Computed values

| crystal | symmetry | system | measured | method | remark | result |
|---|---|---|---|---|---|---|
| Co2PtSc | #123 | ↑↓↑↓ spin order | - | DFT (r2SCAN) | doubtful: it relaxed to a cell whose proportions differ from the given one's by over 8% | calculated band gap 0.0 eV |
| WSeTe | P-1 | P-1 order | - | DFT (LDA) | doubtful: the average over energy may be far from the value at the Fermi level itself, and can even change the other way | average DOS within approximately ±0.4 eV of the Fermi level 0.279 states/eV per atom |
| SiSn3Sr4 | #25 | -3% strain applied along the [001] axis | - | DFT (r2SCAN) | - | distance from silicon to the furthest atom in its first coordination sphere 2.776 angstrom; average Poisson strain 0.654 % |
| MnPt7 | #139 | +0.5% strain applied along the [110] axis | - | DFT (r2SCAN) | - | volume per atom 15 Å^3/atom |
| Bi2MgSn | #122 | - | - | PET-OMAD-S (machine-learned potential) | - | heat of formation 0.0 eV atom⁻¹ |
| copper zinc tin sulphide | #31 | - | Cu2ZnSnS4 (I-4): refractive index 2.812 (at 619.9 nm, 300 K, spectroscopic ellipsometry) | GAM | - | onset of the high-absorption region (α ≥ 10/μm) 1.876 eV; reflectance (589 nm) 24.81 %; n(589 nm) 2.799; optical constant k at λ = 589 nm 0.676; n(193 nm) 2.324; optical constant k at λ = 193 nm 1.720 |
| AgAuPd2W2 | #74 | - | - | DFT (r2SCAN) | - | volume per atom 16 Å^3/atom |
| Zn4Cd6SeSTe8 | P1 | +1% biaxial strain in the (001) plane, other dimensions held | - | DFT-PBEsol | - | calculated band gap 0.7 eV |
| CCeO | #12 | - | - | DFT-PBEsol | - | theoretical density 6.486 g cm⁻³; mean nearest-neighbor separation 1.980 angstrom; cell length a 6.744 angstrom; b-axis lattice constant 3.817 angstrom; lattice constant c 6.742 angstrom; β angle of the conventional unit cell 97.22 degrees |
| Fe5Pd | #164 | - | - | BLYP | - | average DOS within approximately ±0.2 eV of the Fermi level 1.031 states/eV per atom; electron spin polarization in an energy window around EF -56.49 %; highest spin magnetic moment among all atomic sites 2.755 μB |
| PdTe2 | P-3m1 | -1.5% biaxial strain in the (10-10) plane | unstrained PdTe2 (Cd(OH)2 type, P-3m1): a = 4.037, c = 5.126 Å (293 K, X-ray powder diffraction); unstrained PdTe2 (CdI2 type, P-3m1): density 8.29 g/cm³ (polycrystal) | DFT (r2SCAN) | - | lattice constant c 5.180 angstrom; theoretical density 8.119 g cm⁻³; mean nearest-neighbor separation 2.703 angstrom; minimum distance from Pd to its nearest neighbors 2.703 angstrom; distance from palladium to the furthest atom in its first coordination sphere 2.725 angstrom; perpendicular strain ε⊥ along the (10-10) normal 1.251 % |
| Al2In3N4Sb | #160 | at a pressure of 1.5 GPa | - | DFT-PBEsol | - | average DOS within approximately ±0.2 eV of the Fermi level 0.194 states/eV per atom |
| Ag2Br6W | #148 | +1.5% biaxial strain parallel to (0001) | - | DFT (LDA) | - | strain energy 2.196 meV atom⁻¹; mean biaxial stress (tension positive) 1.041 GPa |
| SrMn2F6 | P-31m | - | - | DFT-PBEsol | doubtful | hole effective mass (harmonic mean over directions) 5.451 m₀ |
| HfMoN6Zr4 | #6 | +2.4% axial strain along [001] at fixed cross-section | - | r2SCAN+rVV10 | - | calculated band gap 0.0 eV |
| Cr3NiAl4 | P4/mmm | - | - | PBEsol+DMFT | - | maximum long-time d-shell magnetic moment in the paramagnetic phase 2.860 μB; maximum short-time (τ = 0) d-shell moment 3.252 μB |
| BaCuSb | #194 | +1% biaxial strain parallel to (10-10) | unstrained BaCuSb (BeZrSi type, P63/mmc): a = 4.614, c = 9.412 Å | DFT-PBEsol | - | lattice constant c 9.504 angstrom; theoretical density 6.285 g cm⁻³; mean nearest-neighbor separation 2.914 angstrom; minimum distance from Sb to its nearest neighbors 2.616 angstrom; distance from antimony to the furthest atom in its first coordination sphere 2.634 angstrom; perpendicular strain ε⊥ along the (10-10) normal -0.728 % |
| Hf3Ti5C4S2O2 | Pm | - | - | MACE-MPA-0 (machine-learned potential) | - | Voigt–Reuss–Hill shear modulus 110.3 GPa; E_VRH 275.9 GPa; VRH Poisson's ratio 0.251; vL (polycrystal) 6.545 km s⁻¹; polycrystalline transverse sound velocity 3.775 km s⁻¹; Debye temperature from elastic wave velocities 540.2 K |
| V2Pt3 | Cmcm | - | - | DFT-PBEsol | - | volume per atom 14 Å^3/atom |
| Sr2LuNbO6 | C2/m | - | - | HSEsol | - | calculated band gap 4.7 eV |
| As3GaPSb3 | #8 | same cell size and shape as In3GaPAs3 | - | DFT-PBEsol | - | average DOS within approximately ±0.2 eV of the Fermi level 0.425 states/eV per atom |
| Sc2Cr2CSi2 | C2/m | at 12 GPa | - | DFT-PBEsol | - | average DOS within approximately ±0.2 eV of the Fermi level 0.359 states/eV per atom |
| C2H12F6N6Ti | #12 | at a pressure of 2 GPa | - | HSE06+D3(BJ) | - | calculated direct gap Eg,dir 4.274 eV |
| Ac4SiGeI4 | P2/m | +1.2% biaxial strain in the (001) plane | - | rev-vdW-DF2 | doubtful | hole effective mass (harmonic mean over directions) 0.460 m₀ |
| AlB2-type vanadium diboride | - | (0001) biaxial strain, ε∥ = -2.4%, ε⊥ = 0 | - | PET-OMat-S (machine-learned potential) | without LO-TO splitting | highest-frequency Γ mode without LO–TO splitting 1008 cm⁻¹ |
| Cd2CsH3O10S2 | #12 | - | - | DFT-PBEsol | - | volume per atom 13 Å^3/atom |
| Nb5Si3Ti | #146 | - | - | DFT (r2SCAN) | - | theoretical density 6.258 g cm⁻³; mean nearest-neighbor separation 2.524 angstrom; cell length a 5.852 angstrom; lattice constant c 16.02 angstrom; mean distance between the silicon site and the 6 closest atoms 2.531 angstrom |
| S2Se8Sn3V2 | #156 | - | - | rev-vdW-DF2 | - | volume per atom 23 Å^3/atom |
| Cd3S3Se2TeZn3 | #8 | - | - | DFT (r2SCAN) | - | heat of formation -0.8 eV atom⁻¹ |
| HgPb2SnTe4 | #166 | - | - | SevenNet-0 (machine-learned potential) | without LO-TO splitting | highest-frequency Γ mode without LO–TO splitting 134 cm⁻¹ |
| U2OsC2 | I4/mmm | +2.4% biaxial strain in the (001) plane | - | DFT (r2SCAN) | doubtful | volume per atom 16 Å^3/atom |
| CaCo2MgSi2 | #164 | at a pressure of 9 GPa | - | DFT (r2SCAN) | - | net spin moment 0.2 μB/atom |